Simulation summary

According to LAK on r²SCAN geometries, a Zn atom (bonded to 5 O at 1.95 to 2.45 Å) in amorphous InZnO_x (In/Zn = 1/3) (defect-free, quenched sample 2) (remark: such values missed their lab check; a learned potential made the glass) has a C_Q(⁶⁷Zn) of -22.3 MHz.

According to r²SCAN, a Zn atom (bonded to 4 O at 1.91 to 2.04 Å) in amorphous GaZnO_x (Ga/Zn = 1/5) (defect-free, quenched sample 2) (remark: such values missed their lab check; a learned potential made the glass) has a C_Q(⁶⁷Zn) of 23.4 MHz and a quadrupole asymmetry parameter η of 0.27.

At the r²SCAN level, a Zn atom (bonded to 4 O at 1.90 to 2.09 Å) in low-density non-crystalline InGaZnO4 (mass density 5.53 g/cm³) (defect-free, quenched sample 8) (remark: such values missed their lab check; a learned potential made the glass) shows a C_Q(⁶⁷Zn) of 35.5 MHz and a quadrupole asymmetry parameter η of 0.15.

According to r²SCAN, a Zn atom (bonded to 4 O at 1.91 to 2.00 Å) (the lower in coupling of 2 such) in amorphous indium gallium zinc oxide with an atomic ratio of In:Ga:Zn = 4:2:3 (defect-free, quenched sample 3) (remark: such values missed their lab check; a learned potential made the glass; the sign means little, as η is near 1) has a C_Q(⁶⁷Zn) of 13.1 MHz and a quadrupole asymmetry parameter η of 0.94.

At the r²SCAN level, a Zn atom (bonded to 4 O at 1.91 to 2.05 Å) in amorphous indium gallium zinc oxide with an atomic ratio of In:Ga:Zn = 1:1:2 (defect-free, quenched sample 6) (remark: such values missed their lab check; a learned potential made the glass) shows a C_Q(⁶⁷Zn) of -17.1 MHz and a quadrupole asymmetry parameter η of 0.72.

According to r²SCAN, a Zn atom (bonded to 4 O; 2.85 Å from the defect) at an O vacancy holding one H (charge -1; as H on metal; the missing O was bonded to 1 In and 2 Zn; nearest metals Zn at 1.9 Å, Zn at 1.9 Å, In at 2.5 Å, Zn at 3.0 Å and Ga at 3.1 Å) in amorphous In-Ga-Zn oxide (In:Ga:Zn = 1:1:4) (remark: such values missed their lab check; a learned potential made the glass; metals trap two of the electrons, and in HSE06 such forms are almost never as stable as charge +1; includes a lasting rearrangement of the glass) has a C_Q(⁶⁷Zn) of 17.8 MHz and a quadrupole asymmetry parameter η of 0.16.

At the r²SCAN level, a Zn atom (bonded to 4 O; 3.73 Å from the defect) at interstitial H (charge -1; as a hydroxyl; nearest metals Zn at 2.5 Å, In at 2.7 Å, Ga at 2.7 Å, Ga at 2.9 Å and Ga at 3.0 Å) in amorphous In-Ga-Zn oxide (In:Ga:Zn = 2:1:2) (remark: such values missed their lab check; a learned potential made the glass; it may ionize in a larger cell; metals trap two of the electrons, and in HSE06 such forms are almost never as stable as charge +1; includes a lasting rearrangement of the glass; the sign means little, as η is near 1) shows a C_Q(⁶⁷Zn) of 18.4 MHz and a quadrupole asymmetry parameter η of 0.98.

At the r²SCAN with semicore states level, a Zn atom (bonded to 4 O at 1.90 to 2.08 Å) in amorphous In-Zn oxide (In:Zn = 1:2) (defect-free, quenched sample 2) (remark: such values missed their lab check; a learned potential made the glass) shows a C_Q(⁶⁷Zn) of 23.5 MHz.

At the r²SCAN level, a Zn atom (bonded to 2 O and 2 H; to 4 O without the defect; 1.64 Å from the defect) at an O vacancy holding two H (charge 0; as two H on metals; the missing O was bonded to 1 Ga and 3 Zn; nearest metals Zn at 1.6 Å, Ga at 1.9 Å, Zn at 1.9 Å, Zn at 3.0 Å and Zn at 3.2 Å) in amorphous GaZnO_x (Ga/Zn = 1/2) (remark: such values missed their lab check; a learned potential made the glass) shows a C_Q(⁶⁷Zn) of -18.4 MHz and a quadrupole asymmetry parameter η of 0.57.

According to HSE06 on r²SCAN geometries, a Zn atom (neighbours O at 1.97, 2.04, 2.06 and 2.25 Å; H at 1.66 Å; nearest metal Zn at 2.98 Å; 1.66 Å from the defect) at interstitial H (charge -1; as H on metal; nearest metals Zn at 1.7 Å, Ga at 1.7 Å, Zn at 2.8 Å, Zn at 2.9 Å and Ga at 3.1 Å) in amorphous indium gallium zinc oxide with an atomic ratio of In:Ga:Zn = 5:1:3 (remark: such values missed their lab check; a learned potential made the glass; usually not the lowest form at this charge; includes a lasting rearrangement of the glass) has a C_Q(⁶⁷Zn) of -14.1 MHz and a quadrupole asymmetry parameter η of 0.71.

At the r²SCAN level, a Zn atom (bonded to 3 O; to 4 O without the defect; 3.99 Å from the defect) at an O vacancy (charge +2; the missing O was bonded to 4 Zn; nearest metals Zn at 1.9 Å, Zn at 2.0 Å, Zn at 2.1 Å, Zn at 2.5 Å and Zn at 2.9 Å) in amorphous InZnO_x (In/Zn = 1/5) (remark: such values missed their lab check; a learned potential made the glass) shows a C_Q(⁶⁷Zn) of 49.0 MHz and a quadrupole asymmetry parameter η of 0.47.

At the HSE06 on r²SCAN geometries level, a Zn atom (bonded to 5 O; 3.95 Å from the defect) at an O vacancy (charge +2; the missing O was bonded to 4 In; nearest metals In at 2.4 Å, In at 2.6 Å, In at 2.6 Å, In at 2.7 Å and Ga at 3.8 Å) in amorphous indium gallium zinc oxide with an atomic ratio of In:Ga:Zn = 3:2:1 (remark: such values missed their lab check; a learned potential made the glass) shows a C_Q(⁶⁷Zn) of 18.9 MHz.

According to r²SCAN, a Zn atom (bonded to 4 O; 2.52 Å from the defect) at interstitial H (charge +1; as a hydroxyl; nearest metals Zn at 2.4 Å, Zn at 2.5 Å, Ga at 2.6 Å, Zn at 2.7 Å and In at 2.7 Å) in amorphous indium gallium zinc oxide with an atomic ratio of In:Ga:Zn = 1:3:2 (remark: such values missed their lab check; a learned potential made the glass) has a C_Q(⁶⁷Zn) of 23.7 MHz and a quadrupole asymmetry parameter η of 0.42.

According to HSE06 on r²SCAN geometries, a Zn atom (bonded to 4 O; 3.78 Å from the defect) at interstitial H (charge +1; as a hydroxyl; nearest metals Zn at 2.4 Å, Zn at 2.5 Å, In at 2.5 Å, Zn at 2.5 Å and Ga at 2.6 Å) in amorphous indium gallium zinc oxide with an atomic ratio of In:Ga:Zn = 5:1:6 (remark: such values missed their lab check; a learned potential made the glass) has a C_Q(⁶⁷Zn) of -17.5 MHz.

According to r²SCAN with semicore states, a Zn atom (bonded to 4 O at 1.86 to 2.08 Å) in amorphous indium gallium zinc oxide with an atomic ratio of In:Ga:Zn = 2:3:1 (defect-free, quenched sample 2) (remark: such values missed their lab check; a learned potential made the glass) has a C_Q(⁶⁷Zn) of -30.3 MHz.

According to r²SCAN, a Zn atom (bonded to 4 O at 1.93 to 1.97 Å) in amorphous In-Ga-Zn oxide (In:Ga:Zn = 1:3:6) (defect-free, quenched sample 3) (remark: such values missed their lab check; a learned potential made the glass) has a C_Q(⁶⁷Zn) of 13.0 MHz and a quadrupole asymmetry parameter η of 0.41.

According to LAK on r²SCAN geometries, a Zn atom (bonded to 4 O at 1.91 to 2.02 Å) in amorphous GaZnO_x (Ga/Zn = 1/1) (defect-free, quenched sample 2) (remark: such values missed their lab check; a learned potential made the glass) has a C_Q(⁶⁷Zn) of 21.1 MHz.

At the HSE06 on r²SCAN geometries level, a Zn atom (bonded to 4 O; 2.71 Å from the defect) at an O vacancy holding one H (charge +1; as H on metal; the missing O was bonded to 1 In and 3 Zn; nearest metals Zn at 1.9 Å, Zn at 2.0 Å, Zn at 2.1 Å, Zn at 2.7 Å and In at 3.0 Å) in amorphous InZnO_x (In/Zn = 1/1) (remark: such values missed their lab check; a learned potential made the glass; includes a lasting rearrangement of the glass; the sign means little, as η is near 1) shows a C_Q(⁶⁷Zn) of -20.4 MHz.

According to LAK on r²SCAN geometries, a Zn atom (bonded to 5 O at 1.99 to 2.25 Å) in amorphous InZnO_x (In/Zn = 5/1) (defect-free, quenched sample 2) (remark: such values missed their lab check; a learned potential made the glass) has a C_Q(⁶⁷Zn) of 22.0 MHz.